{"formula": "α-Ti", "case": "Ga on a lattice site (Ga_Ti), 3.12% Ga-doped", "xc": "r²SCAN", "lattice parameter along the a axis [angstrom]": 2.926, "unit cell dimension c [angstrom]": 4.630, "⟨dNN⟩ (dopant site, 12-fold coordination) [angstrom]": 2.859, "atomic volume change ΔΩ/Ω0 [%]": -0.745}
{"formula": "TaNb3V2C3", "sg": "P3m1, trigonal", "case": "neutral vacant C site (Va_C) (next to 3 Ta and 3 V), 36 atoms/cell", "xc": "r²SCAN", "N(E) within ~0.4 eV of EF [states/eV per atom]": 0.594}
{"formula": "Ba3Au4Cu2", "sg": "C2/m", "case": "(110) surface, 8.5 Å film", "xc": "DFT-LDA", "N(E) within ~0.2 eV of EF [states/eV per atom]": 0.361}
{"formula": "Gd2Ge2O7", "sg": "P1, triclinic", "case": "neutral vacant Gd site (Va_Gd) (site 2 of 4), 44-atom simulation cell, with respect to the elemental phases", "xc": "GGA-PBEsol", "remark": "doubtful", "E_f [eV]": 13.9}
{"formula": "Nb5Mn", "sg": "P4/mmm", "xc": "GGA-PBEsol", "calculated VBM–CBM gap [eV]": 0.0}
{"formula": "PdPt3Si4", "sg": "Pm, monoclinic", "xc": "GGA-PBEsol", "compression modulus [GPa]": 190}
{"formula": "ordered Sn0.5Ge0.5Te", "sg": "Pm, monoclinic", "case": "In dopant on a Ge site (In_Ge) (site 2 of 2), substituted fraction x = 1/8", "xc": "HSE", "remark": "doubtful: it includes the strain energy of another functional's geometry", "substitution energy [eV]": -0.5}
{"formula": "AuGaTe2", "sg": "I-42d, tetragonal", "case": "neutral O in an interstitial position (O_i), 32-atom simulation cell, with respect to the elemental phases", "xc": "r2SCAN+D3(BJ)-ATM", "E_f [eV]": -1.0}